Simulation summary

Compound, Space group, Theory, Mean distance from the In site to its 6 nearest neighbours [Å]
monoclinic YInI4, No. 12, r2SCAN+rVV10, 3.407
monoclinic InSb3STe5, No. 6, r2SCAN+D3(BJ), 2.917
Li2LaInTe4, P2/m, r2SCAN meta-GGA, 3.061
monoclinic GaScIn2N4, No. 8, r2SCAN meta-GGA, 2.290
monoclinic InGaV2O8, No. 12, r2SCAN meta-GGA, 2.170
monoclinic LuInSi2O7, No. 5, r2SCAN meta-GGA, 2.177